DFT results

Calculations on BaSBr [Immm] with PET-OMAD-S+D3(BJ) (machine-learned potential) yield a shear modulus (Hill average) of 6.57 GPa, a Young's modulus (Hill average) of 18.29 GPa, a Poisson's ratio (Hill average) of 0.392, a longitudinal speed of sound in a polycrystal of 2.947 km/s, a transverse speed of sound in a polycrystal of 1.243 km/s and an elastic Debye temperature of 131.2 K. Calculations on Ta3Pd [Cmmm] with EAM (force field) (remark: doubtful: it relaxed to a cell whose proportions differ from the given one's by over 8%) yield a shear modulus (Hill average) of 53.15 GPa, a Young's modulus (Hill average) of 144.9 GPa, a Poisson's ratio (Hill average) of 0.363, a longitudinal speed of sound in a polycrystal of 4.018 km/s, a transverse speed of sound in a polycrystal of 1.865 km/s and an elastic Debye temperature of 240.2 K. With PET-MAD-S 1.6 (machine-learned potential), we obtain for CaRa₃Se₃Sr₂Te₃ [#8] a shear modulus (Hill average) of 17.88 GPa, a Young's modulus (Hill average) of 45.74 GPa, a highest zone-centre vibration of the computed cell of 158.8 cm⁻¹, an energy of mixing from RaSrSeTe and RaCaSeTe in the R3m structure of 1.805 meV/atom, a Poisson's ratio (Hill average) of 0.279 and a longitudinal speed of sound in a polycrystal of 3.246 km/s. With r2SCAN meta-GGA, we obtain for InAl2P2Bi [Cm] a shear modulus (Hill average) of 36.51 GPa, a Young's modulus (Hill average) of 92.43 GPa, a Poisson's ratio (Hill average) of 0.266, a longitudinal speed of sound in a polycrystal of 4.893 km/s and a transverse speed of sound in a polycrystal of 2.763 km/s.